First-principles data

low-density a-InGaZnO₄ (ρ = 5.53 g/cm³), O atom (bonded to 1 In and 2 Ga at 1.87 to 2.11 Å), no defects, quench #7 by r²SCAN (remark: such values missed their lab check; a learned potential made the glass) → ¹⁷O quadrupole coupling constant (C_Q) 5.99 MHz, η (EFG) 0.32